Simulation summary

crystal  space group  system  method  result
In1 Pd1 Zr6  Pm3̄, No. 200  neutral vacancy on the palladium sublattice (VPd), supercell size: 32 atoms  DFT-HSE06  N(E) within ~0.4 eV of EF 0.853 states/eV per atom
Cr1 Ta3 W4  P4/mmm, No. 123  molybdenum substituting for tungsten (MoW) (14-fold site), 1-in-16 replacement  DFT-PBEsol  N(E) within ~0.4 eV of EF 0.556 states/eV per atom
La2RuPt3As4  P-4m2  neutral Pt vacancy (5-fold site), 30-atom cell  vdW-DF-cx  N(E) within ~0.4 eV of EF 0.584 states/eV per atom
Cr  Im-3m  Co substituting for Cr, 12.5% Co  DFT-r2SCAN  N(E) within ~0.4 eV of EF 0.846 states/eV per atom; degree of spin polarisation around EF -0.71 %; total spin moment per cell 1.869 μB; largest atomic spin magnetic moment 1.658 μB
Y2TaPt9  P4/mmm  neutral Ta-on-Pt antisite (site 4 of 4), 24-atom cell  DFT-r2SCAN  N(E) within ~0.4 eV of EF 0.423 states/eV per atom
Sc2Pt8As  P4/mmm  Ge substituting for As, 1 in 4  DFT-PBEsol  N(E) within ~0.4 eV of EF 0.429 states/eV per atom
ordered Sc₂Se₀.₅Te₂.₅  C2/m, No. 12  antimony substituting for selenium (SbSe), 1-in-4 replacement  DFT (LDA)  N(E) within ~0.4 eV of EF 0.268 states/eV per atom
Ga1 Hf4 N2 Sn1  P6̄m2, No. 187  tantalum substituting for hafnium (TaHf) (site 2 of 2), 1-in-16 replacement  optPBE-vdW  N(E) within ~0.4 eV of EF 0.390 states/eV per atom
Ag1 Mg4 Sr1 Zn2  R3̄m, No. 166  -  r2SCAN+SOC  N(E) within ~0.4 eV of EF 0.397 states/eV per atom
MnAl12  Im-3  Cd substituting for Al, 1 in 24  DFT-r2SCAN  N(E) within ~0.4 eV of EF 0.299 states/eV per atom
Mn4 V3 W1  Pmmm, No. 47  -  DFT-r2SCAN  N(E) within ~0.4 eV of EF 0.581 states/eV per atom
Hf2CrIn  P4/mmm  -  OFR2  N(E) within ~0.4 eV of EF 0.698 states/eV per atom